First-principles data

r2SCAN+rVV10 predicts that AlSiSe (R-3m) has a magnetic moment of 0.0 μB per atom.